DFT (PBEsol) predicts that CdRhNiPb (space group F-43m) has a lowest zone-centre optic mode frequency (negative when imaginary) of 94.95 1/cm. MEAM (force field) predicts that PtNi4 (space group I4/m) (uniaxial [110] strain of -4.5%) has an energy relative to the unstrained structure of 14.88 meV atom⁻¹ and a uniaxial stress (tension positive) of -8.055 GPa.